Calculated properties

SiCl2F2 adsorbed on Ru/Si-terminated CsCl-type RuSi(110) by rev-vdW-DF2 → intra-adsorbate F–Si bond length 1.58 Å, intra-adsorbate Si–Cl bond length 2.02 Å
clean Ru(0001), reaction MoCl5 → MoCl4* + Cl* at a full inhibitor layer of (dimethylamino)trimethylsilane (bound by SiMe3(NMe2) → SiC5H14N* + ½ H2; 1.9 per nm²), supercell area 1.57 nm², p<sub>gas</sub> = 10 Pa by transition-state theory on rev-vdW-DF2//r²SCAN+rVV10 (remark: not checked against measurements; the inhibitors move aside, over an unknown barrier; the product can fall back, so it assumes a further step that takes 1 s; with estimated vibrations) → log10 of the net rate per site in s⁻¹ at 250 °C, for this reaction in the absence of competing ones 2.3, log10 of the net rate per site in s⁻¹ at 400 °C, for this reaction in the absence of competing ones 1.9, log10 of the net rate per site in s⁻¹ at 550 °C, for this reaction in the absence of competing ones 1.7
model structure 3 for the SiO<sub>2</sub>-on-Si(001) system, Si atom (bonded to 1 O at 1.61 Å, 1 S at 2.12 Å and 2 Si at 2.29 to 2.30 Å; bonded to the added S; 2.7 Å into the Si from the interface) at a regular Si-Si bond with added S (charge 0; 1.5 Å into the Si from the interface) in a stack by HSE06 (remark: one small model of the interface) → q<sub>IAO</sub>(Si) in the ground state 0.74 e
amorphous HfO2 with 6.7 OH per nm², reaction MoO2Cl2 → MoO2Cl* + Cl*, 1.19 nm² cell by HSE06-D3(BJ)//r²SCAN+rVV10 (remark: r2SCAN+rVV10 missed its lab check on barriers; a higher saddle may lie on the way; one patch of a glass that a learned potential made; other bonds change too; the saddle may be that of another motion) → activation energy E<sub>a</sub> referenced to the adsorbed state 0.03 eV, ΔE‡ relative to the separated reactants -1.84 eV
the reaction Al(Me-amd)(CH3)* → Al(Me-amd)* + CH3* on Al/Ni-terminated NiAl(110), Me-amd: N,N'-dimethylacetamidinate by r²SCAN+rVV10//rev-vdW-DF2 (remark: the same calculation in rev-vdW-DF2 missed its lab check) → activation energy from the adsorbed reactant 0.82 eV
α-cristobalite SiO2(101) with 4.9 single silanols per nm², N atom (in a molecule with no bond to the surface; bonded to 2 C and Hf; accepting an H bond from O; one of 3 alike) of intact adsorbed HfCp(NMe2)3, coverage 0.61 per nm² by r²SCAN ΔSCF on r²SCAN+rVV10 geometries (remark: not checked against measurements) → N 1s core-level shift (CLS) from the N site with 2 C and one Hf as bonded neighbors in gas-phase Hf(C5H5)(NMe2)3 0.91 eV, initial-state shift ΔE<sub>init</sub>(N 1s) relative to N bonded to 2 C and Hf in a free CpHf(NMe2)3 molecule 1.44 eV, final-state (relaxation) contribution to the N 1s binding-energy shift vs N bound to 2 C and one Hf in gaseous CpHf(NMe2)3 -0.53 eV
the gas-phase dissociation InMe(Me-amd) → InMe + Me-amd, Me-amd: N,N'-dimethylacetamidinato by r²SCAN-D4//ωB97X-D3(BJ) (remark: not checked against measurements) → bond dissociation energy D_0 1.97 eV
bare (001) face of silicon in its (2×1) phase, reaction In(CH3)3(g) → In(CH3)2* + CH3* (dissociative adsorption; the two halves go to the two atoms of one dimer) at whichever two nearby dimer atoms give the lowest path (bare Si and bare Si), in-plane supercell area of 2.36 nm² by r²SCAN+rVV10 → ΔE<sub>ZPE</sub> for reactant adsorption before reaction 0.02 eV, zero-point correction to the reaction energy (from the separated reactants to the product) 0.09 eV